Calculated properties

RPBE//rev-vdW-DF2 run on reaction Ru(EtCp)(dmpd)* → Ru(EtCp)* + dmpd* on Ru(0001) precovered with 0.6 (EtCp) per nm², 1.59 nm² cell, dmpd: 2,4-dimethylpentadienyl (remark: only an estimate, as no saddle converged; the clean surface's value is doubtful) finished: ETS(covered) − ETS(clean), both relative to the gas phase = 0.39 eV
rev-vdW-DF2 run on reaction MoH2Cp2* + O* → MoH2(cyclo[CCHCHCHCH])(Cp)* + OH* on Mo(110) precovered with 6.8 O per nm², 1.75 nm² cell (remark: this method missed its lab check on clean surfaces' barriers) finished: ETS(covered) − ETS(clean), both relative to the gas phase = 1.04 eV